tetragonal CoN (space group P4$_2$/mnm, tetragonal), (101) slab by DFT (r2SCAN) → surface energy 1.3 J/m2